According to r²SCAN+D3(BJ), AgBrCl3Ga [P1, #1] (uniaxial strain ε = +1% along [100]) has a calculated smallest direct gap of 3.737 eV.

According to rev-vdW-DF2, GeO [Pmn21, #31] has a calculated smallest direct gap of 2.002 eV.